Simulation summary

According to r2SCAN+rVV10, HfCl4 adsorbed on a full inhibitor layer of aniline (bound by aniline + OH* → C6H6N* + H2O; 4.2 per nm²), less one molecule per cell, on Cu2O(100) with bridging OH at an areal density of 5.6/nm², standing in for copper's native oxide (1.43 nm² cell) (remark: not checked against measurements) has an E_ads of the molecule (negative = bound) of -1.39 eV.